Task: estimate the r²SCAN+rVV10 result for one S atom on free-standing monolayer 1H-WSe2 with one Se vacancy in the upper face (at the transition state for passing through) (remark: bonds of the sheet break open).
Answer: highest harmonic vibrational frequency of the guest (sheet fixed) 413 cm^-1 and 2nd highest harmonic vibrational frequency of the guest (sheet fixed) 231 cm^-1

Q: What does r²SCAN+rVV10 give for one H atom on free-standing monolayer h-BN with a Stone-Wales defect (the relaxed defect's two sides differ, and one is called the upper, at the transition state for passing through) (remark: the atom heals the defect)?
A: The highest harmonic vibrational frequency of the guest (sheet fixed) is 2851 cm^-1, the 2nd highest harmonic vibrational frequency of the guest (sheet fixed) is 1703 cm^-1 and the partial-Hessian harmonic wavenumber of the guest, 3rd highest mode, imaginary reported as negative is -853 cm^-1.

Q: What does r²SCAN+rVV10 give for one Si atom on unsupported monolayer graphene containing a six-atom ring vacancy with substitutional O at its 6 edge sites (TS geometry for crossing the membrane) (remark: bonds of the sheet break open; within the noise)?
A: The fixed-sheet ν̃_harm of the 3rd highest guest mode is 88 cm^-1.

Task: estimate the r²SCAN+rVV10 result for one S atom on free-standing graphene with a four-atom hole (one C and its three neighbours) (TS geometry for crossing the membrane) (remark: bonds of the sheet break open).
Answer: highest harmonic vibrational frequency of the guest (sheet fixed) 633 cm^-1 and 2nd highest harmonic vibrational frequency of the guest (sheet fixed) 521 cm^-1